First-principles data

Calculations on BaSc2S3 (P-3m1) with optB88-vdW yield an elastic constant C33 of 117.8 GPa, an elastic constant C44 of 61.25 GPa, a Poisson's ratio (Hill average) of 0.264, a longitudinal speed of sound in a polycrystal of 5.727 km/s, a transverse speed of sound in a polycrystal of 3.243 km/s and an elastic Debye temperature of 384.9 K.
With DFT-PBEsol, we obtain for Mg4Rh5Zn (P4/mmm) an elastic constant C33 of 193.5 GPa, an elastic constant C44 of 87.85 GPa, a Poisson's ratio (Hill average) of 0.289, a longitudinal speed of sound in a polycrystal of 5.381 km/s, a transverse speed of sound in a polycrystal of 2.930 km/s and an elastic Debye temperature of 400.6 K.
With DFT-PBEsol, we obtain for TaCrGaC (P-3m1) an elastic constant C33 of 324.0 GPa, an elastic constant C44 of 145.5 GPa, a Poisson's ratio (Hill average) of 0.267, a longitudinal speed of sound in a polycrystal of 5.801 km/s, a transverse speed of sound in a polycrystal of 3.272 km/s and an elastic Debye temperature of 467.6 K.
Calculations on W8Mo (I4/mmm) with DFT-PBEsol yield an elastic constant C33 of 535.6 GPa, an elastic constant C44 of 142.9 GPa, a Poisson's ratio (Hill average) of 0.294, a longitudinal speed of sound in a polycrystal of 5.314 km/s, a transverse speed of sound in a polycrystal of 2.869 km/s and an elastic Debye temperature of 381.1 K.
Calculations on KCuH2 (I-42d) with DFT (LDA) yield an elastic constant C33 of 63.69 GPa, an elastic constant C44 of 17.23 GPa, a Poisson's ratio (Hill average) of 0.314, a longitudinal speed of sound in a polycrystal of 4.572 km/s, a transverse speed of sound in a polycrystal of 2.382 km/s and an elastic Debye temperature of 345.5 K.